Simulation summary

* amorphous InGaZnO4 of low density (4.75 g/cm³), O atom (bonded to 1 In and 2 Zn; 2.23 Å from the defect) at an O vacancy holding one H (charge -1; as H on metal; the missing O was bonded to 1 Ga and 3 Zn; nearest metals Ga at 1.7 Å, Zn at 1.8 Å, Zn at 2.1 Å, Ga at 3.7 Å and In at 3.7 Å): DFT-r2SCAN (remark: not checked against measurements; a learned potential made the glass; it may ionize in a larger cell; metals trap two of the electrons, and in HSE06 such forms are almost never as stable as charge +1; without the cell's charged background, about 0.2 eV higher per unit of positive charge; with the core hole its sign may differ) initial-state O 1s binding-energy shift (relative to its element's mean in the defect-free film) -0.02 eV, initial-state O 1s binding-energy shift (relative to the same atom without the defect) -0.03 eV